{"compound": "CoBe4Al", "space_group": "P-6m2", "method": "r²SCAN", "shear modulus μ [GPa]": 155, "modulus of elasticity in tension [GPa]": 347}
{"compound": "tetragonal AgInSiSe₄", "space_group": "I4̄", "method": "r²SCAN+rVV10", "shear modulus μ [GPa]": 16, "modulus of elasticity in tension [GPa]": 43}
{"compound": "trigonal CaAlZr₆N₈", "space_group": "P3m1", "method": "GGA-PBEsol", "shear modulus μ [GPa]": 139, "modulus of elasticity in tension [GPa]": 348}
{"compound": "cubic MnCo₇", "space_group": "Im3̄m", "method": "r²SCAN", "shear modulus μ [GPa]": 108, "modulus of elasticity in tension [GPa]": 273}
{"compound": "rhombohedral Ba₆SrZr(BO₃)₆", "space_group": "R3̄", "method": "r²SCAN", "shear modulus μ [GPa]": 35, "modulus of elasticity in tension [GPa]": 89}
{"compound": "monoclinic Sr₃La₂Al₂O₇(O₂)₂", "space_group": "C2/c", "method": "r²SCAN", "shear modulus μ [GPa]": 65, "modulus of elasticity in tension [GPa]": 167}
{"compound": "trigonal ScCu₃Al₂", "space_group": "P3̄m1", "method": "r²SCAN", "shear modulus μ [GPa]": 54, "modulus of elasticity in tension [GPa]": 139}
{"compound": "tetragonal MgNi", "space_group": "P4/mmm", "method": "r²SCAN", "shear modulus μ [GPa]": 50, "modulus of elasticity in tension [GPa]": 129}
{"compound": "orthorhombic TlCo₂Te₂", "space_group": "Cmmm", "method": "r²SCAN", "shear modulus μ [GPa]": 18, "modulus of elasticity in tension [GPa]": 47}
{"compound": "rhombohedral Ca₇Si₁₆O₃₉", "space_group": "R3", "method": "GGA-PBEsol", "shear modulus μ [GPa]": 31, "modulus of elasticity in tension [GPa]": 80}
{"compound": "orthorhombic ScRhGe", "space_group": "Pnma", "method": "r²SCAN", "shear modulus μ [GPa]": 66, "modulus of elasticity in tension [GPa]": 173}
{"compound": "Mg2SbN", "space_group": "P63/mmc", "method": "r²SCAN", "shear modulus μ [GPa]": 39, "modulus of elasticity in tension [GPa]": 101}
{"compound": "trigonal Cu₂Ta₂TeSe₃", "space_group": "P3m1", "method": "r²SCAN", "shear modulus μ [GPa]": 49, "modulus of elasticity in tension [GPa]": 126}
{"compound": "tetragonal Ru₂Si", "space_group": "I4/mmm", "method": "r²SCAN", "shear modulus μ [GPa]": 157, "modulus of elasticity in tension [GPa]": 398}
{"compound": "tetragonal HgIn₂S₄ (mercury indium sulfide)", "space_group": "I4̄", "method": "r²SCAN+rVV10", "shear modulus μ [GPa]": 16, "modulus of elasticity in tension [GPa]": 42}
{"compound": "triclinic K₃Na₂AlGe₂S₈", "space_group": "P1", "method": "r²SCAN", "shear modulus μ [GPa]": 7, "modulus of elasticity in tension [GPa]": 17}